Computed values

reaction Ru(PhEt)(chd)* → Ru(chd)* + PhEt* on Ru(0001) precovered with 10.1 H per nm², 1.59 nm² cell, PhEt: ethylbenzene, chd: 1,3-cyclohexadiene by r2SCAN+rVV10//rev-vdW-DF2 (remark: the same calculation in rev-vdW-DF2 missed its lab check on clean surfaces' barriers; the search may have missed a lower arrangement of the layer; the path may rise further; only an estimate, as no saddle converged) => intrinsic activation energy of the surface step, from the adsorbed reactant 1.47 eV
one Cr atom on free-standing pristine monolayer InSe, at its deepest site by r2SCAN+rVV10 => distance of the atom from the monolayer mid-plane 0.05 angstrom, Bader charge of Cr 0.61 e, Hirshfeld spin population of Cr, N↑ − N↓ 3.77 Bohr magnetons, net magnetic moment (spin) 4 Bohr magnetons, d_min(Cr–Se) 2.47 angstrom, d_min(Cr–In) 2.70 angstrom
pristine W(110), reaction [C5H14NSi]* + HfCp(NMe2)3 → NMe2* + [C5H14NSi]Hf(C5H5)(NMe2)2* (HfCp(NMe2)3 = (cyclopentadienyl)tris(dimethylamido)hafnium) at a full inhibitor layer of (dimethylamino)trimethylsilane (bound by SiMe3(NMe2) → SiC5H14N* + ½ H2; 2.0 per nm²), supercell area 1.48 nm², p_gas = 10 Pa by transition-state theory on rev-vdW-DF2//r2SCAN+rVV10 (remark: not checked against measurements; from a constrained structure, not a true saddle; the final products' energy is unknown; with estimated vibrations) => log10 of net reaction events per site per second at 150 °C, disregarding competing reactions -37.5, log10 of net reaction events per site per second at 250 °C, disregarding competing reactions -31.7, log10 of net reaction events per site per second at 350 °C, disregarding competing reactions -27.7
the gas-phase protolysis CoCp(CO)2 + CH3OH → Co(CH3O)(CO)2 + CpH by ωB97M-V//ωB97X-D3(BJ) (remark: this method missed its lab check on activation energies) => ΔH‡(298 K) relative to separated reactants on the singlet surface 150.8 kJ/mol
bare cubic TaN(100), distorted, reaction MoF6 → MoF5* + F*, 1.54 nm² cell by r2SCAN+rVV10 (remark: a structure isn't fully relaxed; the ideal slab's distortion is peculiar to this cell) => d_TS(Mo–F) of the bond cleaved in the reaction 2.27 angstrom, lower bound on ν_imag of the transition state 168 cm^-1, zero-point correction to the TS energy referenced to the separated reactants 0.01 eV
titanium atom replacing zirconium in a free-standing 1T-ZrS2 monolayer by dielectric-dependent range-separated hybrid r2SCAN (remark: the defect holds the carrier little better than the perfect sheet does; no stable state was found at the charge between them; such values missed their lab check) => (+2/0) thermodynamic transition level above the valence band edge 0.40 eV, (+2/0) thermodynamic transition level below the conduction band edge 2.46 eV, (+2/0) charge transition level relative to the vacuum level -7.11 eV
amorphous gallium zinc oxide with an atomic Ga:Zn ratio of 5:1, O atom (bonded to 1 Ga and 2 Zn; 3.15 Å from the defect) at an O vacancy holding two H (charge +2; as one H on metal and a hydroxyl; the missing O was bonded to 3 Ga; nearest metals Ga at 1.8 Å, Ga at 1.9 Å, Ga at 2.2 Å, Ga at 3.4 Å and Ga at 3.7 Å) by DFT (r2SCAN) (remark: such values missed their lab check; a learned potential made the glass) => ¹⁷O QCC (C_Q) 4.81 MHz, quadrupolar asymmetry parameter η_Q 0.77
gas-phase ion-pair formation e⁻ + GeCl2(NEt2) → GeCl(NEt2)⁺ + Cl⁻ + e⁻ by r2SCAN-D4//ωB97X-D3(BJ) (remark: not checked against measurements) => thermodynamic threshold (T = 0 K) 6.60 eV